Ba3AlSnF5 (space group R3m) | DFT-r2SCAN | calculated smallest direct band-gap energy Eg,dir: 1.40 eV